Compound & Symmetry & Case & Functional & Highest single-atom vibrational wavenumber with all other atoms frozen [cm^-1] & Single-atom vibrational frequency along the axis of intermediate stiffness with all other atoms frozen [cm^-1] & Lowest principal Einstein frequency of the atom with the rest of the lattice held fixed [cm^-1] \\
\hline
4H-SiC & P63mc & Cl on C's site next to Ga on Si's site, 4H polytype, charge +1, Cs symmetry, atom: the defect's Cl, with 3 Si and 1 Ga as neighbours & r²SCAN & 310 & 302 & 266 \\